Relaxed structures from a DFT study of these cases:
- HfCl4 adsorbed on a full inhibitor layer of aniline (bound by aniline → C6H6N* + ½ H2; 2.4 per nm²) on bare Ta(110)
- the reaction HfCl4 → HfCl3* + Cl* at a full inhibitor layer of aniline (bound by aniline → C6H6N* + ½ H2; 2.4 per nm²) on bare Ta(110)
- the reaction [C6H5N]H* + HfCl4 → [C6H5N]HfCl3* + HCl at a full inhibitor layer of aniline (bound by aniline → C6H6N* + ½ H2; 2.4 per nm²) on bare Ta(110)
- HfCl4 adsorbed on a full inhibitor layer of aniline (bound by aniline → C6H6N* + ½ H2; 2.4 per nm²), less one molecule per cell, on bare Ta(110)
- the reaction HfCl4 → HfCl3* + Cl* at a full inhibitor layer of aniline (bound by aniline → C6H6N* + ½ H2; 2.4 per nm²), less one molecule per cell, on bare Ta(110)

They can include metastable forms and reference structures, such as a clean host or a free molecule. Learned potentials proposed many of the starting structures, and made any amorphous part.

A slab (C18Cl4H18HfN3Ta64), relaxed in r2SCAN+rVV10 with the first 32 atoms held:
108
Lattice="11.4097 0 0 -3.8032 10.7572 0 0 0 27.5" pbc="T T F"
Ta 0.951 1.345 6
Ta 3.803 1.345 6
Ta 6.656 1.345 6
Ta 9.508 1.345 6
Ta 0 4.034 6
Ta 2.852 4.034 6
Ta 5.705 4.034 6
Ta 8.557 4.034 6
Ta -0.951 6.723 6
Ta 1.902 6.723 6
Ta 4.754 6.723 6
Ta 7.606 6.723 6
Ta -1.902 9.412 6
Ta 0.951 9.412 6
Ta 3.803 9.412 6
Ta 6.656 9.412 6
Ta 0 0 8.329
Ta 2.852 0 8.329
Ta 5.705 0 8.329
Ta 8.557 0 8.329
Ta -0.951 2.689 8.329
Ta 1.902 2.689 8.329
Ta 4.754 2.689 8.329
Ta 7.606 2.689 8.329
Ta -1.902 5.379 8.329
Ta 0.951 5.379 8.329
Ta 3.803 5.379 8.329
Ta 6.656 5.379 8.329
Ta -2.852 8.068 8.329
Ta 0 8.068 8.329
Ta 2.852 8.068 8.329
Ta 5.705 8.068 8.329
Ta 3.792 1.309 10.633
Ta 6.619 1.3 10.628
Ta 0.97 1.397 10.589
Ta -0.014 4.047 10.614
Ta 2.871 4.023 10.624
Ta 5.716 3.991 10.648
Ta 8.571 4.083 10.636
Ta 1.89 6.667 10.581
Ta -0.937 6.762 10.631
Ta 9.498 1.379 10.661
Ta 4.767 6.696 10.66
Ta 7.621 6.744 10.676
Ta -1.894 9.438 10.684
Ta 0.936 9.371 10.659
Ta 3.818 9.434 10.652
Ta 6.652 9.4 10.653
Ta 11.352 0.144 12.792
Ta 2.92 7.924 12.785
Ta 4.744 2.599 12.922
Ta 7.553 2.638 12.909
Ta 1.924 2.699 12.918
Ta 3.832 5.254 12.949
Ta 0.95 5.372 12.874
Ta -1.846 5.506 12.946
Ta 8.565 0.011 13.031
Ta -0.937 2.828 13.007
Ta 6.698 5.334 13.016
Ta 5.702 8.077 12.993
Ta -2.834 8.224 13.046
Ta 1.866 10.613 12.974
Ta 0.016 8.044 13.132
Ta 2.814 0.007 13.193
N 9.563 4.132 14.562
N 3.299 10.576 14.63
C -0.037 1.31 14.735
C 8.13 4.13 14.714
C 1.397 6.819 14.724
C 2.89 6.819 14.743
N 7.098 8.321 14.661
C 2.682 9.303 14.736
C 10.648 0.023 14.843
C 1.455 1.302 14.825
C 6.062 2.831 14.812
C 5.361 4.186 14.798
C 3.564 8.134 14.847
C 7.72 9.591 14.794
C 1.239 9.291 15.039
C 7.516 2.815 15.052
H 1.009 5.82 15.056
H -0.536 2.156 15.226
H 1.866 2.269 15.185
H 4.336 4.162 15.194
C 6.095 5.339 15.312
C 7.489 5.319 15.251
H 3.347 6.009 15.318
H -0.434 7.855 15.288
C -2.306 9.642 15.27
C 2.154 0.149 15.365
H 6.96 0.413 15.444
H 5.525 2.052 15.367
H -1.351 4.415 15.411
C 0.674 7.961 15.401
H 5.931 10.721 15.441
H 7.211 7.728 15.478
H 4.459 8.237 15.457
H 8.11 6.074 15.72
H 0.893 10.118 15.656
H 7.939 2.284 15.904
H 5.561 6.111 15.853
H -1.952 8.826 15.895
H 2.949 0.293 16.087
Cl -1.059 5.943 17.109
Hf 0.881 7.361 17.619
Cl 2.725 8.861 17.881
Cl 2.199 5.444 18.046
Cl -0.44 8.562 19.128

A slab (C18Cl4H18HfN3Ta64), relaxed in r2SCAN+rVV10 with the first 32 atoms held:
108
Lattice="11.4097 0 0 -3.8032 10.7572 0 0 0 27.5" pbc="T T F"
Ta 0.951 1.345 6
Ta 3.803 1.345 6
Ta 6.656 1.345 6
Ta 9.508 1.345 6
Ta 0 4.034 6
Ta 2.852 4.034 6
Ta 5.705 4.034 6
Ta 8.557 4.034 6
Ta -0.951 6.723 6
Ta 1.902 6.723 6
Ta 4.754 6.723 6
Ta 7.606 6.723 6
Ta -1.902 9.412 6
Ta 0.951 9.412 6
Ta 3.803 9.412 6
Ta 6.656 9.412 6
Ta 0 0 8.329
Ta 2.852 0 8.329
Ta 5.705 0 8.329
Ta 8.557 0 8.329
Ta -0.951 2.689 8.329
Ta 1.902 2.689 8.329
Ta 4.754 2.689 8.329
Ta 7.606 2.689 8.329
Ta -1.902 5.379 8.329
Ta 0.951 5.379 8.329
Ta 3.803 5.379 8.329
Ta 6.656 5.379 8.329
Ta -2.852 8.068 8.329
Ta 0 8.068 8.329
Ta 2.852 8.068 8.329
Ta 5.705 8.068 8.329
Ta 3.792 1.31 10.633
Ta 6.62 1.299 10.629
Ta 0.968 1.396 10.588
Ta -0.014 4.046 10.611
Ta 2.872 4.025 10.621
Ta 8.571 4.082 10.635
Ta 1.891 6.67 10.581
Ta -0.936 6.762 10.631
Ta 9.497 1.376 10.661
Ta 5.717 3.991 10.65
Ta 4.768 6.697 10.66
Ta 7.622 6.744 10.675
Ta -1.892 9.439 10.685
Ta 0.936 9.371 10.659
Ta 3.819 9.433 10.653
Ta 6.654 9.4 10.654
Ta 11.355 0.145 12.795
Ta 2.922 7.923 12.79
Ta 4.745 2.599 12.925
Ta 7.552 2.639 12.909
Ta 1.925 2.703 12.914
Ta 3.833 5.253 12.949
Ta 0.95 5.372 12.87
Ta -1.845 5.505 12.946
Ta 8.568 0.011 13.033
Ta -0.943 2.825 13.003
Ta 6.702 5.335 13.017
Ta 5.703 8.076 12.993
Ta -2.835 8.223 13.045
Ta 1.865 10.615 12.974
Ta 0.019 8.045 13.132
Ta 2.813 0.007 13.192
N 9.565 4.129 14.561
N 3.298 10.578 14.63
C -0.046 1.308 14.737
C 8.132 4.13 14.714
C 1.405 6.822 14.719
N 7.103 8.318 14.661
C 2.683 9.305 14.739
C 10.643 0.019 14.84
C 1.446 1.302 14.817
C 6.062 2.835 14.814
C 5.366 4.192 14.795
C 2.898 6.823 14.75
C 7.721 9.589 14.794
C 3.566 8.139 14.855
H 1.018 5.821 15.048
C 1.239 9.291 15.035
C 7.516 2.816 15.053
H -0.546 2.152 15.229
H 1.857 2.274 15.168
H 4.338 4.171 15.186
C 6.102 5.343 15.313
C 7.495 5.32 15.254
H 3.353 6.013 15.328
H -0.431 7.851 15.283
C -2.306 9.645 15.274
C 2.152 0.155 15.362
H 6.959 0.415 15.445
H 5.524 2.059 15.37
H -1.346 4.41 15.409
C 0.677 7.959 15.401
H 5.925 10.711 15.436
H 7.222 7.723 15.477
H 4.465 8.247 15.459
H 0.888 10.117 15.65
H 8.119 6.071 15.724
H 7.938 2.282 15.903
H 5.568 6.116 15.854
H -1.948 8.832 15.9
H 2.944 0.305 16.087
Cl -1.033 5.925 17.11
Hf 0.888 7.368 17.621
Cl 2.715 8.889 17.884
Cl 2.226 5.469 18.065
Cl -0.454 8.563 19.115

A slab (C18Cl4H18HfN3Ta64), relaxed in r2SCAN+rVV10 with the first 32 atoms held:
108
Lattice="11.4097 0 0 -3.8032 10.7572 0 0 0 27.5" pbc="T T F"
Ta 0.951 1.345 6
Ta 3.803 1.345 6
Ta 6.656 1.345 6
Ta 9.508 1.345 6
Ta 0 4.034 6
Ta 2.852 4.034 6
Ta 5.705 4.034 6
Ta 8.557 4.034 6
Ta -0.951 6.723 6
Ta 1.902 6.723 6
Ta 4.754 6.723 6
Ta 7.606 6.723 6
Ta -1.902 9.412 6
Ta 0.951 9.412 6
Ta 3.803 9.412 6
Ta 6.656 9.412 6
Ta 0 0 8.329
Ta 2.852 0 8.329
Ta 5.705 0 8.329
Ta 8.557 0 8.329
Ta -0.951 2.689 8.329
Ta 1.902 2.689 8.329
Ta 4.754 2.689 8.329
Ta 7.606 2.689 8.329
Ta -1.902 5.379 8.329
Ta 0.951 5.379 8.329
Ta 3.803 5.379 8.329
Ta 6.656 5.379 8.329
Ta -2.852 8.068 8.329
Ta 0 8.068 8.329
Ta 2.852 8.068 8.329
Ta 5.705 8.068 8.329
Ta 6.636 1.303 10.616
Ta 0.968 1.372 10.586
Ta 9.512 1.382 10.591
Ta 5.709 3.996 10.649
Ta 8.58 4.09 10.632
Ta 1.888 6.687 10.604
Ta 7.615 6.727 10.648
Ta 3.818 9.401 10.628
Ta 6.652 9.379 10.639
Ta -1.897 9.453 10.649
Ta 3.798 1.325 10.653
Ta 2.867 4.037 10.681
Ta -0.012 4.051 10.654
Ta 4.762 6.686 10.668
Ta -0.957 6.761 10.657
Ta 0.944 9.392 10.666
Ta 11.353 0.094 12.833
Ta 2.917 7.946 12.836
Ta 8.583 0.048 12.851
Ta 1.873 2.596 12.936
Ta 4.807 2.612 12.938
Ta 7.573 2.656 12.916
Ta 0.941 5.46 12.94
Ta -2.843 8.145 12.937
Ta 10.411 2.727 12.99
Ta -1.815 5.447 12.969
Ta 6.722 5.355 13.025
Ta 5.69 8.059 12.987
Ta 1.895 10.667 12.969
Ta 2.877 0.016 13.144
Ta 3.869 5.315 13.052
Ta 0.007 8.074 13.187
N 3.476 10.718 14.545
N 9.715 4.086 14.632
N 7.127 8.3 14.615
C 2.85 9.466 14.738
C 7.866 9.495 14.704
C 0.286 1.319 14.76
C 6.144 2.907 14.846
C 8.278 4.144 14.769
Cl 2.133 4.182 14.82
C 3.713 8.289 14.844
C 1.801 1.219 14.937
C 5.478 4.271 14.872
C 3 7.003 14.858
C 1.486 7.064 14.877
C -2.103 9.372 14.972
C 11 0.008 15.105
C 7.605 2.866 15.055
C 1.453 9.5 15.14
H -0.222 2.2 15.182
C 7.662 5.366 15.246
H 9.935 0.006 15.322
H 7.16 0.603 15.322
C 6.266 5.414 15.333
H 1.037 6.179 15.322
C 0.765 8.245 15.313
H 5.614 2.134 15.416
H 4.498 4.283 15.35
H 7.247 7.704 15.43
H 4.656 8.4 15.382
C -1.5 10.645 15.399
H 2.283 1.996 15.527
H -1.2 4.268 15.503
H 3.445 6.239 15.492
H -1.808 8.521 15.579
H 8.293 6.144 15.663
H 5.762 6.222 15.849
H 1.159 10.348 15.753
H 8.046 2.267 15.85
H -0.552 10.642 15.912
H 0.039 8.146 16.114
Hf 0.769 0.573 17.069
Cl 10.502 2.136 17.72
Cl 7.891 9.294 18.122
Cl 2.608 1.499 18.255

A slab (C18Cl4H18HfN3Ta64), relaxed in r2SCAN+rVV10 with the first 32 atoms held:
108
Lattice="11.4097 0 0 -3.8032 10.7572 0 0 0 27.5" pbc="T T F"
Ta 0.951 1.345 6
Ta 3.803 1.345 6
Ta 6.656 1.345 6
Ta 9.508 1.345 6
Ta 0 4.034 6
Ta 2.852 4.034 6
Ta 5.705 4.034 6
Ta 8.557 4.034 6
Ta -0.951 6.723 6
Ta 1.902 6.723 6
Ta 4.754 6.723 6
Ta 7.606 6.723 6
Ta -1.902 9.412 6
Ta 0.951 9.412 6
Ta 3.803 9.412 6
Ta 6.656 9.412 6
Ta 0 0 8.329
Ta 2.852 0 8.329
Ta 5.705 0 8.329
Ta 8.557 0 8.329
Ta -0.951 2.689 8.329
Ta 1.902 2.689 8.329
Ta 4.754 2.689 8.329
Ta 7.606 2.689 8.329
Ta -1.902 5.379 8.329
Ta 0.951 5.379 8.329
Ta 3.803 5.379 8.329
Ta 6.656 5.379 8.329
Ta -2.852 8.068 8.329
Ta 0 8.068 8.329
Ta 2.852 8.068 8.329
Ta 5.705 8.068 8.329
Ta 3.8 1.311 10.605
Ta 6.641 1.3 10.62
Ta 0.974 1.381 10.598
Ta 2.874 4.039 10.645
Ta 8.589 4.069 10.638
Ta 1.874 6.679 10.567
Ta 4.758 6.681 10.613
Ta 3.817 9.439 10.622
Ta 6.646 9.406 10.643
Ta 9.512 1.385 10.66
Ta 5.734 3.987 10.652
Ta -0.012 4.062 10.698
Ta 7.615 6.716 10.659
Ta -0.955 6.756 10.668
Ta -1.902 9.436 10.69
Ta 0.939 9.389 10.655
Ta 2.859 7.952 12.748
Ta 11.366 0.103 12.847
Ta 4.732 2.628 12.904
Ta 7.572 2.617 12.921
Ta 1.94 2.665 12.89
Ta 3.896 5.317 12.928
Ta 5.618 8.021 12.88
Ta 8.583 0.004 12.988
Ta 2.874 0.084 13.017
Ta 6.703 5.301 13.032
Ta -1.857 5.44 12.97
Ta 1.014 5.525 13.024
Ta 8.522 8.082 13
Ta 1.921 10.606 12.992
Ta -0.966 2.767 13.109
Ta -0.06 8.07 13.222
N 6.925 8.089 14.55
N 3.408 10.486 14.621
C 8.057 4.087 14.749
N 9.493 4.151 14.657
C 2.62 6.733 14.726
C 2.713 9.256 14.725
C 7.598 9.311 14.72
C 1.442 0.922 14.836
C 6.041 2.7 14.815
C 5.255 4.015 14.842
C 3.485 7.985 14.8
C -0.064 1.04 14.862
Cl 0.976 3.88 14.905
C 6.763 10.536 14.876
C 1.15 6.875 15.047
C 7.495 2.745 15.067
C -2.367 9.152 15.077
C 1.345 9.344 15.189
C -1.646 10.442 15.222
H 1.941 1.796 15.252
H -0.523 1.909 15.342
H 4.26 3.936 15.293
C 5.957 5.196 15.34
C 7.349 5.226 15.308
H 3.108 5.907 15.26
H 7.105 0.336 15.431
H 5.545 1.888 15.354
H 6.927 7.525 15.393
C 0.603 8.161 15.408
H 5.791 10.466 15.371
H -1.454 4.319 15.548
H 4.315 7.974 15.506
H 0.714 6.106 15.672
H 1.051 10.25 15.711
H 7.922 6.008 15.795
H -2.137 8.363 15.801
H -0.749 10.514 15.814
H 7.927 2.235 15.929
H 5.401 5.948 15.889
H -0.206 8.178 16.127
Hf -3.253 10.438 16.936
Cl 6.816 8.639 17.726
Cl -0.468 1.543 17.992
Cl -1.464 10.157 18.449

A slab (C18H18N3Ta64), relaxed in r2SCAN+rVV10 with the first 32 atoms held:
103
Lattice="11.4097 0 0 -3.8032 10.7572 0 0 0 25" pbc="T T F"
Ta 0.951 1.345 6
Ta 3.803 1.345 6
Ta 6.656 1.345 6
Ta 9.508 1.345 6
Ta 0 4.034 6
Ta 2.852 4.034 6
Ta 5.705 4.034 6
Ta 8.557 4.034 6
Ta -0.951 6.723 6
Ta 1.902 6.723 6
Ta 4.754 6.723 6
Ta 7.606 6.723 6
Ta -1.902 9.412 6
Ta 0.951 9.412 6
Ta 3.803 9.412 6
Ta 6.656 9.412 6
Ta 0 0 8.329
Ta 2.852 0 8.329
Ta 5.705 0 8.329
Ta 8.557 0 8.329
Ta -0.951 2.689 8.329
Ta 1.902 2.689 8.329
Ta 4.754 2.689 8.329
Ta 7.606 2.689 8.329
Ta -1.902 5.379 8.329
Ta 0.951 5.379 8.329
Ta 3.803 5.379 8.329
Ta 6.656 5.379 8.329
Ta -2.852 8.068 8.329
Ta 0 8.068 8.329
Ta 2.852 8.068 8.329
Ta 5.705 8.068 8.329
Ta 3.797 1.303 10.627
Ta 6.622 1.297 10.63
Ta 0.967 1.394 10.587
Ta 2.878 4.023 10.618
Ta -0.002 4.057 10.629
Ta 8.579 4.082 10.638
Ta 1.889 6.661 10.581
Ta -0.945 6.756 10.631
Ta 3.818 9.436 10.644
Ta 9.499 1.376 10.666
Ta 5.724 3.988 10.651
Ta 4.77 6.693 10.65
Ta 7.622 6.736 10.673
Ta -1.898 9.432 10.673
Ta 0.937 9.369 10.666
Ta 6.648 9.399 10.654
Ta 11.343 0.147 12.812
Ta 2.926 7.917 12.76
Ta 4.756 2.58 12.918
Ta 7.568 2.628 12.912
Ta 1.938 2.691 12.896
Ta 3.846 5.236 12.941
Ta 0.994 5.38 12.933
Ta -1.834 5.499 12.945
Ta -0.922 2.823 13.01
Ta 6.716 5.324 13.031
Ta 5.695 8.066 12.975
Ta -2.84 8.206 13.032
Ta 1.868 10.579 12.993
Ta 4.746 10.754 13.039
Ta 0.002 8.022 13.176
Ta -0.994 10.744 13.157
N 9.588 4.151 14.597
N 7.084 8.286 14.65
C 8.15 4.114 14.737
C 2.771 6.703 14.687
N 3.284 10.482 14.652
C -0.071 1.26 14.773
C 1.42 1.254 14.768
C 6.087 2.8 14.809
C 5.38 4.149 14.814
C 3.511 8.011 14.829
C 2.644 9.215 14.759
C 7.712 9.552 14.79
C 1.275 6.727 14.855
C 6.841 10.732 14.881
H 1.834 2.24 15.087
C 7.549 2.787 15.057
H -0.564 2.126 15.234
H 4.346 4.112 15.185
H 3.266 5.89 15.231
C 1.257 9.175 15.219
C -2.278 9.589 15.179
C 2.174 0.118 15.298
C 6.1 5.305 15.334
C 7.495 5.295 15.274
H 0.861 5.783 15.263
H 5.554 2.012 15.354
C 0.611 7.911 15.362
H 5.889 10.646 15.412
H 6.942 0.34 15.451
H -1.328 4.359 15.462
H 7.201 7.684 15.459
H 4.364 8.055 15.505
H 8.108 6.073 15.717
H 5.555 6.092 15.842
H -1.901 8.771 15.785
H 0.866 10.024 15.77
H 7.959 2.255 15.917
H -0.226 7.803 16.04
H 2.919 0.281 16.069

A slab (C18Cl3H17HfN3Ta64), relaxed in r2SCAN+rVV10 with the first 32 atoms held:
106
Lattice="11.4097 0 0 -3.8032 10.7572 0 0 0 27.5" pbc="T T F"
Ta 0.951 1.345 6
Ta 3.803 1.345 6
Ta 6.656 1.345 6
Ta 9.508 1.345 6
Ta 0 4.034 6
Ta 2.852 4.034 6
Ta 5.705 4.034 6
Ta 8.557 4.034 6
Ta -0.951 6.723 6
Ta 1.902 6.723 6
Ta 4.754 6.723 6
Ta 7.606 6.723 6
Ta -1.902 9.412 6
Ta 0.951 9.412 6
Ta 3.803 9.412 6
Ta 6.656 9.412 6
Ta 0 0 8.329
Ta 2.852 0 8.329
Ta 5.705 0 8.329
Ta 8.557 0 8.329
Ta -0.951 2.689 8.329
Ta 1.902 2.689 8.329
Ta 4.754 2.689 8.329
Ta 7.606 2.689 8.329
Ta -1.902 5.379 8.329
Ta 0.951 5.379 8.329
Ta 3.803 5.379 8.329
Ta 6.656 5.379 8.329
Ta -2.852 8.068 8.329
Ta 0 8.068 8.329
Ta 2.852 8.068 8.329
Ta 5.705 8.068 8.329
Ta 6.654 1.296 10.624
Ta 1.001 1.412 10.589
Ta 9.524 1.381 10.636
Ta 0.002 4.048 10.641
Ta 5.698 3.968 10.645
Ta 8.563 4.088 10.614
Ta 1.857 6.654 10.602
Ta 7.613 6.763 10.62
Ta 3.806 9.414 10.646
Ta 6.634 9.386 10.623
Ta 3.821 1.33 10.689
Ta 2.861 4.022 10.678
Ta 4.724 6.693 10.668
Ta -0.957 6.752 10.654
Ta 0.947 9.389 10.67
Ta -1.881 9.454 10.656
Ta 11.354 0.13 12.714
Ta 7.613 2.715 12.835
Ta 6.613 5.368 12.846
Ta 2.9 7.887 12.817
Ta -1.929 5.454 12.942
Ta 1.905 2.671 12.966
Ta 10.405 2.803 13.005
Ta 0.833 5.365 12.977
Ta 5.694 8.097 13
Ta -2.826 8.218 12.975
Ta 1.906 10.62 12.986
Ta 4.777 10.753 12.962
Ta 3.865 5.22 13.083
Ta 0.015 8.088 13.141
Ta 2.882 0.049 13.176
Ta 4.813 2.586 13.163
N 8.923 3.863 14.367
C 0.156 1.326 14.63
C 7.485 3.979 14.649
N 7.139 8.333 14.623
N 3.385 10.55 14.608
C 1.371 6.911 14.731
C 2.729 9.301 14.736
C 7.792 9.59 14.731
C 10.769 0.059 14.783
C 2.862 6.831 14.789
C 1.629 1.311 14.884
C 5.459 5.377 14.94
C 3.584 8.114 14.875
C 6.711 2.769 15
C 6.94 5.289 14.976
H 0.947 5.95 15.097
C 1.316 9.316 15.147
H -0.383 2.143 15.151
C 4.647 4.138 15.151
C -2.232 9.606 15.178
C 0.652 8.052 15.282
C 2.252 0.09 15.353
H 7.051 0.385 15.422
H 2.02 2.215 15.374
C 5.329 2.893 15.355
H 3.202 6.021 15.421
H 7.317 7.713 15.41
H 9.933 0.083 15.483
H 7.282 1.995 15.499
H 5.131 6.236 15.519
H 4.5 8.219 15.455
H 3.732 4.221 15.733
H 7.466 5.885 15.712
H -1.86 8.73 15.698
H 0.981 10.143 15.763
Hf -1.118 4.35 15.901
H 4.879 2.147 16.003
H -0.101 7.901 16.043
H 3.056 0.156 16.073
Cl 1.092 4.122 16.817
Cl -1.855 6.292 17.028
Cl 9.341 2.625 17.231

A slab (C12Cl4H12HfN2Ta64), relaxed in r2SCAN+rVV10 with the first 32 atoms held:
95
Lattice="11.4097 0 0 -3.8032 10.7572 0 0 0 25" pbc="T T F"
Ta 0.951 1.345 6
Ta 3.803 1.345 6
Ta 6.656 1.345 6
Ta 9.508 1.345 6
Ta 0 4.034 6
Ta 2.852 4.034 6
Ta 5.705 4.034 6
Ta 8.557 4.034 6
Ta -0.951 6.723 6
Ta 1.902 6.723 6
Ta 4.754 6.723 6
Ta 7.606 6.723 6
Ta -1.902 9.412 6
Ta 0.951 9.412 6
Ta 3.803 9.412 6
Ta 6.656 9.412 6
Ta 0 0 8.329
Ta 2.852 0 8.329
Ta 5.705 0 8.329
Ta 8.557 0 8.329
Ta -0.951 2.689 8.329
Ta 1.902 2.689 8.329
Ta 4.754 2.689 8.329
Ta 7.606 2.689 8.329
Ta -1.902 5.379 8.329
Ta 0.951 5.379 8.329
Ta 3.803 5.379 8.329
Ta 6.656 5.379 8.329
Ta -2.852 8.068 8.329
Ta 0 8.068 8.329
Ta 2.852 8.068 8.329
Ta 5.705 8.068 8.329
Ta 6.628 1.312 10.645
Ta 0.994 1.402 10.587
Ta 2.858 4.012 10.624
Ta 5.693 3.974 10.611
Ta -0.004 4.058 10.636
Ta 8.57 4.078 10.617
Ta 1.855 6.657 10.58
Ta 4.751 6.695 10.638
Ta 7.643 6.763 10.628
Ta 3.823 9.436 10.647
Ta 3.817 1.319 10.698
Ta 9.517 1.375 10.672
Ta -0.966 6.754 10.686
Ta -1.891 9.436 10.667
Ta 0.94 9.394 10.674
Ta 6.644 9.385 10.655
Ta 6.629 5.342 12.723
Ta 2.911 7.921 12.732
Ta 11.35 0.16 12.76
Ta 7.592 2.734 12.779
Ta 1.953 2.672 12.939
Ta 3.834 5.23 12.91
Ta 0.91 5.365 12.938
Ta -0.908 2.871 12.971
Ta -2.819 8.213 13.01
Ta 1.875 10.616 13.016
Ta 4.758 10.706 13.02
Ta 9.428 5.477 13.112
Ta 5.709 8.047 13.056
Ta 4.869 2.682 13.16
Ta 0.046 8.055 13.182
Ta -0.968 10.737 13.163
C 2.8 6.673 14.631
N 3.339 10.451 14.649
C 0.191 1.398 14.676
N 7.146 8.387 14.656
C 2.696 9.184 14.741
C 7.832 9.633 14.748
C 10.815 0.111 14.836
C 1.313 6.703 14.848
C 3.559 7.969 14.78
C 1.68 1.333 14.875
H 3.335 5.835 15.121
H -0.28 2.236 15.21
Cl 8.534 2.413 15.167
C 1.323 9.141 15.241
C -2.189 9.635 15.218
H 2.131 2.249 15.298
Hf 6.921 4.441 15.305
H 0.89 5.762 15.253
C 2.293 0.122 15.371
C 0.667 7.886 15.375
H 7.018 0.298 15.46
H 7.26 7.774 15.463
H 4.413 7.969 15.461
H 9.999 0.098 15.555
Cl 5.158 2.61 15.678
Cl 9.16 5.596 15.666
H -1.836 8.776 15.776
H 0.963 9.986 15.815
H 3.137 0.205 16.041
H -0.167 7.77 16.055
Cl 5.872 5.953 16.831

A slab (C12Cl4H12HfN2Ta64), relaxed in r2SCAN+rVV10 with the first 32 atoms held:
95
Lattice="11.4097 0 0 -3.8032 10.7572 0 0 0 25" pbc="T T F"
Ta 0.951 1.345 6
Ta 3.803 1.345 6
Ta 6.656 1.345 6
Ta 9.508 1.345 6
Ta 0 4.034 6
Ta 2.852 4.034 6
Ta 5.705 4.034 6
Ta 8.557 4.034 6
Ta -0.951 6.723 6
Ta 1.902 6.723 6
Ta 4.754 6.723 6
Ta 7.606 6.723 6
Ta -1.902 9.412 6
Ta 0.951 9.412 6
Ta 3.803 9.412 6
Ta 6.656 9.412 6
Ta 0 0 8.329
Ta 2.852 0 8.329
Ta 5.705 0 8.329
Ta 8.557 0 8.329
Ta -0.951 2.689 8.329
Ta 1.902 2.689 8.329
Ta 4.754 2.689 8.329
Ta 7.606 2.689 8.329
Ta -1.902 5.379 8.329
Ta 0.951 5.379 8.329
Ta 3.803 5.379 8.329
Ta 6.656 5.379 8.329
Ta -2.852 8.068 8.329
Ta 0 8.068 8.329
Ta 2.852 8.068 8.329
Ta 5.705 8.068 8.329
Ta 6.645 1.337 10.65
Ta 1.01 1.408 10.558
Ta 9.517 1.359 10.649
Ta 2.864 4.007 10.634
Ta -0.008 4.067 10.639
Ta 8.563 4.072 10.632
Ta 1.859 6.668 10.578
Ta 4.758 6.696 10.644
Ta 6.64 9.361 10.632
Ta 3.809 9.456 10.64
Ta 3.812 1.308 10.653
Ta 5.708 4.023 10.671
Ta -0.965 6.747 10.664
Ta 7.616 6.74 10.691
Ta -1.891 9.42 10.676
Ta 0.939 9.388 10.668
Ta -0.027 0.118 12.674
Ta 2.901 7.951 12.727
Ta 7.666 2.669 12.833
Ta 4.731 2.602 12.907
Ta 1.936 2.673 12.942
Ta 3.823 5.278 12.867
Ta -1.896 5.453 12.947
Ta -0.996 2.836 12.963
Ta 0.918 5.38 12.972
Ta 6.659 5.372 13.033
Ta 5.695 8.028 13.002
Ta -2.826 8.252 13.04
Ta 1.884 10.623 13.02
Ta 8.564 0.065 13.06
Ta 2.864 0.025 13.187
Ta 0.042 8.066 13.18
C 0.177 1.396 14.538
C 2.77 6.683 14.624
N 7.04 8.444 14.635
C 10.742 0.163 14.714
C 2.681 9.201 14.741
C 7.744 9.675 14.705
N 3.329 10.465 14.655
Cl 6.218 3.498 14.847
C 3.536 7.981 14.774
C 1.617 1.362 14.894
H -0.383 2.314 14.926
C 1.285 6.711 14.869
H 3.313 5.845 15.101
C 1.308 9.157 15.247
C -2.288 9.66 15.205
H 2.037 2.28 15.338
H 0.864 5.787 15.309
Cl 8.31 5.882 15.291
C 2.212 0.141 15.377
H 9.907 0.218 15.42
C 0.65 7.906 15.386
H 7.055 0.298 15.484
Hf 8.966 3.523 15.487
H 7.127 7.888 15.481
H 4.379 7.987 15.466
H -1.96 8.806 15.79
H 0.94 10.009 15.806
H 3.024 0.205 16.089
H -0.187 7.799 16.066
Cl 8.258 1.74 16.924
Cl -0.62 4.138 16.89
